A (101)-oriented surface of Ca1 Rh2 Y1 Zn1 in #44 (outermost layer Y, subsurface 2 Rh) was studied in r²SCAN, where its work function equals 2.63 eV.
Within HSE, a (110)-oriented surface of Ba1 F4 O1 Ti1 in #57 (outermost layer F, subsurface Ba, from the bulk band edges) is found to have an E_vac − E_CBM of 2.79 eV.
Within r²SCAN with HSE06 band edges, the point defect V_Si in LaSiBO5 stillwellite in #144 is found to have a number of unpaired electrons in the +2 charge state of 0.00, a number of unpaired electrons in the 0 charge state of 2, a number of unpaired electrons in the -1 charge state of 1, a number of unpaired electrons in the -2 charge state of 0.00 and a number of unpaired electrons in the -4 charge state of 0.00.
The (11-20) surface of MgHgSeS in R3m (ending in MgHgSeS over MgHgSeS, from the bulk band edges) was studied in r²SCAN+rVV10, where its E_vac − E_CBM equals 4.72 eV.
A (001)-oriented surface of Cd5 S4 Te1 in #119 (outermost layer half a layer of Cd, subsurface Te, from the bulk band edges) was studied in r²SCAN+rVV10, where its ionisation energy equals 5.19 eV.
Within r²SCAN with HSE06 band edges, As vacancy in CdGa4As4Se in R3m (site 3a at 0 0 0.05, in the growth that favours it most) (remark: further charges may be stable) is found to have a ΔEf(q = -3) with the Fermi energy at the VBM of 5.97 eV.
Within r²SCAN with HSE06 band edges, the point defect H_i in Cu1 Nb1 O3 in #12 is found to have a ZPL (h⁺ capture at q = 0) of 1.74 eV, a relaxation energy for hole capture in charge state 0 of 0.32 eV, a mean phonon energy ħω for hole capture at q = 0 of 82 meV, a lower bound on the HR factor for hole capture at charge 0 of 3.9, a classical energy barrier for hole capture by multiphonon emission at charge 0 of 1.58 eV and an Eem (radiative h⁺ capture, initial charge 0) of 1.42 eV.
The (01-12) surface of BaNi4O8 in R-3m (ending in O over O and 2 Ni, from the bulk band edges) was studied in r²SCAN, where its E_vac − E_CBM equals 5.97 eV.
The point defect Bi_i in Bi1 Sb1 Te3 in #10 (Δμ at the growth limit of lowest defect ΔHf) was studied in r²SCAN+rVV10 with HSE06 band edges (remark: further charges may be stable), where its ΔEf(q = +3) with the Fermi energy at the VBM equals 0.73 eV, its ΔEf(q = +2) with the Fermi energy at the VBM equals 1.30 eV and its ΔEf(q = +1) with the Fermi energy at the VBM equals 1.76 eV.
The point defect Dy_Zn in Al1 As1 Se1 Zn1 in #160 (Δμ at the growth limit of lowest defect ΔHf) was studied in r²SCAN with HSE06 band edges, where its ΔEf(q = +1) with the Fermi energy at the VBM equals 0.59 eV, its ΔEf(q = -1) with the Fermi energy at the VBM equals 5.03 eV and its ΔEf(q = -2) with the Fermi energy at the VBM equals 8.00 eV.
The point defect Se_Cd in Be1 Cd1 Se2 in #33 was studied in r²SCAN with HSE06 band edges, where its (2+/+) thermodynamic transition level above the valence band edge equals 0.15 eV, its (2+/+) thermodynamic transition level below the conduction band edge equals 2.67 eV, its (+/0) thermodynamic transition level above the valence band edge equals 0.60 eV, its (+/0) thermodynamic transition level below the conduction band edge equals 2.21 eV, its (0/-) thermodynamic transition level above the valence band edge equals 1.80 eV and its (0/-) thermodynamic transition level below the conduction band edge equals 1.02 eV.
Br4 I3 Ta3 Te1 in #156 was studied in HSE, where its theoretical Eg (monolayer) equals 1.56 eV.
Within HSE, the point defect B_Si in sinoite (disilicon dinitride oxide) (remark: shallow levels aren't counted) is found to have a maximum stable charge of 1 e and a minimum stable charge of -1 e.
Within r²SCAN, a (111)-oriented surface of full-Heusler Fe2TiSn (outermost layer Ti, subsurface Fe) is found to have a work function of 3.49 eV.
Within HSE, a random alloy of Cu2ZnGe0.625Sn0.375S4 in I-42m is found to have a gap from the valence-band maximum to the conduction-band edge at zone-boundary k = (0.5, 0.5, 0) of 1.73 eV.
A (011)-oriented surface of Ba2 O18 Ru7 in #2 (outermost layer O (out of 3 O), subsurface O, Ru, 2 O (out of 3 O) and Ru) was studied in r²SCAN, where its outward relaxation of surface O atoms relative to the slab center equals -0.14 Å.
A (001)-oriented surface of Co2 Ge1 N1 Sr1 in #63 (outermost layer half a layer of SrGe, subsurface Co) was studied in r²SCAN, where its outward relaxation of surface Sr atoms relative to the slab center equals 0.00 Å and its outward relaxation of surface Ge atoms relative to the slab center equals -0.28 Å.
Within r²SCAN+rVV10, a (-111)-oriented surface of C24H26Cd2N4O10 in #2 (outermost layer H, subsurface 2 H) is found to have a theoretical forbidden gap width at the crystal surface of 3.49 eV.
A (110)-oriented surface of B1 S3 Sm1 in #33 (outermost layer B, subsurface 2 S) was studied in r²SCAN, where its γ_surf equals 0.55 J m⁻².
Within r²SCAN, a (31-2)-oriented surface of Ge5 Se4 Te1 in #12 (outermost layer Ge5 Se4 Te1, subsurface Ge5 Se4 Te1) is found to have a theoretical forbidden gap width at the crystal surface of 0.18 eV.
The (110) surface of Mg2VRh5B2 in P4/mbm (ending in half a plane of Rh over B and, on the other side, ending in half a plane of Rh over Mg2Rh2B2) was studied in r²SCAN, where its mean surface energy γ equals 2.23 J m⁻² and its mean tensile surface stress averaged over in-plane directions equals 0.5 N/m.
Within r²SCAN, a (100)-oriented surface of Ge1 Ir1 Ti1 in #62 (outermost layer Ti, subsurface Ir) is found to have a work function of 3.56 eV.
Within r²SCAN with HSE06 band edges, the point defect V_O in Mg3 O6 W1 in #148 (18f site at (0.02, 0.2, 0.4)) (remark: further charges may be stable) is found to have a free-to-bound emission linewidth at 300 K (hole capture in charge state +1) of 0.78 eV.
A single Cu ↔ Hf site swap in Cu2 Hf1 P2 in #164 (charge: 0) was studied in r²SCAN, where its E_f (close antisite pair) equals 3.02 eV.
The point defect Ta_W in Ba3 O9 W2 in #167 was studied in r²SCAN with HSE06 band edges (remark: further charges may be stable), where its number of unpaired electrons in the 0 charge state equals 1 and its number of unpaired electrons in the -1 charge state equals 0.00.
Within HSE, a (10-10)-oriented surface of Ba12 Cl5 F19 in #189 (outermost layer Cl, subsurface Ba, from the bulk band edges) is found to have an ionisation energy of 7.53 eV.
A (102)-oriented surface of Co2 Si3 in #116 (outermost layer Si, subsurface Si and Si and, on the other side, outermost layer Si, subsurface Si and Co2Si) was studied in r²SCAN, where its mean surface energy γ equals 1.19 J m⁻² and its mean tensile surface stress averaged over in-plane directions equals 3.0 N/m.
Al on Zr's site next to a vacancy of O in monoclinic ZrO2 in P21/c was studied in HSE, where its association energy for Al_Zr^{0} + V_O^{2+} ⇌ (Al_Zr–V_O)^{2+} (energy released on pairing) equals 0.98 eV, its association energy for Al_Zr^{-} + V_O^{2+} ⇌ (Al_Zr–V_O)^{+} (energy released on pairing) equals 1.20 eV, its association energy for Al_Zr^{-} + V_O^{+} ⇌ (Al_Zr–V_O)^{0} (energy released on pairing) equals 0.64 eV and its association energy for Al_Zr^{-} + V_O^{0} ⇌ (Al_Zr–V_O)^{-} (energy released on pairing) equals 0.11 eV.
Er1 Ge1 I2 Tm1 in #160 was studied in r²SCAN+rVV10 (remark: 4f levels left out), where its theoretical Eg (monolayer) equals 0.39 eV and its theoretical smallest direct gap of the isolated layer equals 0.82 eV.
Within r²SCAN with HSE06 band edges, the point defect Si_Al in strontium aluminum niobate in #225 (remark: further charges may be stable) is found to have a ZPL (h⁺ capture at q = 0) of 3.94 eV, a relaxation energy for hole capture in charge state 0 of 0.82 eV, a mean phonon energy ħω for hole capture at q = 0 of 85 meV, a lower bound on the HR factor for hole capture at charge 0 of 9.6, a classical energy barrier for hole capture by multiphonon emission at charge 0 of 2.97 eV and an Eem (radiative h⁺ capture, initial charge 0) of 3.12 eV.
A (10-11)-oriented surface of Ge1 Pd3 Sr2 in #166 (outermost layer Pd, subsurface Sr and, on the other side, outermost layer Sr, subsurface Pd2Ge) was studied in r²SCAN, where its mean surface energy γ equals 0.80 J m⁻² and its mean tensile surface stress averaged over in-plane directions equals 2.2 N/m.
The point defect Cd_i in Cd1 Se2 Zn1 in #31 was studied in HSE (remark: further charges may be stable), where its (2+/+) thermodynamic transition level above the valence band edge equals 1.47 eV, its (2+/+) thermodynamic transition level below the conduction band edge equals 0.38 eV, its (+/0) thermodynamic transition level above the valence band edge equals 1.74 eV and its (+/0) thermodynamic transition level below the conduction band edge equals 0.11 eV.